Calculated properties

Cs2 Ni1 P2 S6 [P2<sub>1</sub>/c], neutral phosphorus vacancy (VP), cell size N<sub>atoms</sub> = 44 by r²SCAN -> largest spin moment on one atom 1.453 μB
La<sub>3</sub>BiO (lanthanum bismuth oxide) [R-3m], nitrogen at the oxygen position (NO), 1 out of 9 by r²SCAN -> substitution energy 2.54 eV
Zr<sub>2</sub>Pt<sub>3</sub>NiSi<sub>4</sub> (zirconium platinum nickel silicide) [P-4m2], palladium at the nickel position (PdNi), 1 out of 4 by r²SCAN -> substitution energy 0.16 eV
Ti-Au-Al-In compound Ti<sub>4</sub>Au<sub>4</sub>Al<sub>3</sub>In [Imm2] by HSE (remark: doubtful: the average over energy may be far from the value at the Fermi level itself, and can even change the other way) -> density of states within about 0.4 eV of the Fermi level 0.526 states/eV per atom
ZrNi<sub>5</sub>B<sub>2</sub> (zirconium nickel boride) [Immm], (100) face, 6.7 Å thick film by LDA -> work function 4.46 eV
Br1 I1 Pb1 (001) surface [Pnma], 10.6 Å thick film by rMS-RPBEl (remark: doubtful: it includes the strain energy of another functional's geometry) -> surface energy 0.11 J/m2
Ga4 S1 Se3 [Cm] by rev-vdW-DF2 -> volume 24.2 Å³/atom
CdHgZn<sub>2</sub>Se<sub>4</sub> (cadmium mercury zinc selenide) [P1], indium at the zinc position (InZn) (site 2 of 2), 1 out of 8 by r²SCAN -> substitution energy 0.95 eV
Hf1 N2 O1 Zr1 (100) surface [I4mm], 4.0 Å thick film by r2SCAN+SOC -> electron affinity 1.73 eV
Ru-Ni-Al compound Ru<sub>2</sub>NiAl<sub>3</sub> [P4/mmm], (110) face, 4.2 Å thick film by r²SCAN -> work function 4.75 eV
Cr3Fe [R-3m] by MEAM (force field) -> shear modulus (Hill average) 98.37 GPa, Young's modulus (Hill average) 253.4 GPa, elastic constant C11 343.7 GPa, elastic constant C12 142.3 GPa, elastic constant C13 115.1 GPa, elastic constant C33 360.1 GPa
Mg-Pd-Zn compound MgPd<sub>6</sub>Zn<sub>5</sub> [Cmmm], neutral magnesium antisite on the zinc site (MgZn) (site 3 of 3), 36 atoms per supercell, pure elements as reference by r2SCAN+SOC (remark: doubtful: it includes the strain energy of another functional's geometry) -> formation energy -0.27 eV
Pb6 S5 Te1 (110) surface [P2/m], 3.7 Å thick film by r²SCAN -> computed band gap 0.86 eV
RbTlBr3 [R-3], Cs substituting for Rb, 1 in 6 by r²SCAN -> lattice constant a 8.383 Å, lattice constant c 19.09 Å, mean distance from the doped site to its 6 nearest neighbours 3.795 Å, change in volume per atom 0.545 %
Mn-Fe-Au-Pd compound MnFeAu<sub>4</sub>Pd<sub>3</sub> [Cm] by HSE -> density of states within about 0.4 eV of the Fermi level 0.295 states/eV per atom, spin polarisation near the Fermi level -14.09 %, largest spin moment on one atom 4.535 μB, energy of mixing from Mn2Au4Pd3 and Fe2Au4Pd3 in the C2/m structure 0.234 meV/atom
VPd<sub>2</sub>NiGe<sub>2</sub> (vanadium palladium nickel germanide) [P-4m2] by optB88-vdW -> density of states within about 0.2 eV of the Fermi level 0.790 states/eV per atom, spin polarisation near the Fermi level -24.49 %, largest spin moment on one atom 1.607 μB
Hf1 Se2 Te2 Ti1 [P-3m1], neutral tellurium vacancy (VTe), cell size N<sub>atoms</sub> = 54 by optB86b-vdW -> density of states within about 0.4 eV of the Fermi level 0.562 states/eV per atom
V-Co-Pd compound V<sub>6</sub>CoPd [Pm-3] by rSCAN -> computed band gap 0.00 eV
Ba-Sr-Ca compound Ba<sub>3</sub>Sr<sub>2</sub>Ca [Cmmm], (100) face, 16.6 Å thick film by r²SCAN -> mean distance to the nearest neighbour 4.122 Å, distance between the film's outermost nuclei 13.78 Å, shortest distance between two atoms 3.982 Å
Ca1 Cl1 In1 O2 (100) surface [C2/m], 16.2 Å thick film by HSE -> electron affinity 3.88 eV
4H-zinc monosulfide [P6<sub>3</sub>mc], tellurium at the sulfur position (TeS) (site 1 of 2), 1 out of 16 by HSE -> substitution energy 1.26 eV
Pd-Cu compound Pd<sub>3</sub>Cu [P6<sub>3</sub>/mmc], (10-10) face, 9.3 Å thick film by rMS-RPBEl (remark: doubtful: it includes the strain energy of another functional's geometry) -> surface energy 1.43 J/m2
Hg<sub>3</sub>Zn<sub>2</sub>Te<sub>5</sub> (mercury zinc telluride) [R3m], (11-20) face, 4.5 Å thick film by HSE -> mean distance to the nearest neighbour 2.657 Å, distance between the film's outermost nuclei 2.923 Å, shortest distance between two atoms 2.581 Å
Ru5PtAg4Cu4 [P-1] by r²SCAN -> volume 14.3 Å³/atom